Simulation summary

We ran HSE06 on a neutral Al-on-Ga antisite defect (Al_Ga) in tetragonal ordered Ga0.25Al0.75P0.5As0.5 (P-4m2) (periodic cell with 32 atoms) and found that its calculated widest gap near the Fermi level is 2.174 eV and its calculated gap between filled and empty levels is 2.174 eV. When BaAlGaO4 (P63) is calculated with PBEsol, the formation energy is -2.66 eV/atom. We ran HSE06 on orthorhombic CdHg2Te3 (Cmc21) and found that its hole mass (harmonic mean over directions) is 0.114 m_e. We ran HSE06 on tetragonal CsIBrF (I4/mmm) and found that its formation energy is -1.46 eV/atom. When tetragonal Fe4CoPt3 (100) (I4/mmm) (9.4-Å-thick slab) is calculated with EAM (force field), the surface energy is 2.53 J/m2. When tetragonal Ba6CaMg (100) (I4/mmm) (6.4-Å-thick slab) is calculated with PBEsol, the surface energy is 0.36 J/m2. When a neutral Sc-on-Fe antisite defect (Sc_Fe) (site 1 of 2) in rhombohedral LaScFe2O6 (R3) (40-atom supercell, referenced to the pure elements) is calculated with r2SCAN, the formation energy is -5.63 eV. When Zn replacing Ge (Zn_Ge) in tetragonal GeSe2 (I-42d) (1/10 substitution) is calculated with HSE06 (remark: doubtful: it includes the strain energy of another functional's geometry), the substitution energy is 1.83 eV.